Calculated properties

According to BEEF-vdW, the (100) face of tetragonal MoNb$_8$ (I4/mmm, #139) (9.8 Å thick film) has an electronic DOS in a window of about ±0.2 eV centered on the Fermi energy of 1.190 states/eV per atom.
At the GGA-PBEsol level, the (100) surface of GdNi4As2 (P42/mnm) (3.6 Å film) shows an electronic DOS in a window of about ±0.2 eV centered on the Fermi energy of 1.065 states/eV per atom, a spin polarization around the Fermi energy of -2.65 % and a largest local magnetic moment (spin contribution) of 6.942 μ_B.
According to r²SCAN, the (110) surface of MgLa2Al (Fm-3m) (10.8 Å film) has an electronic DOS in a window of about ±0.2 eV centered on the Fermi energy of 0.790 states/eV per atom.
At the HSE level, the (110) face of tetragonal ordered Ta$_{1.5}$Nb$_{0.5}$Mo (P4/mmm, #123) (9.1 Å thick film) shows an electronic DOS in a window of about ±0.2 eV centered on the Fermi energy of 0.750 states/eV per atom.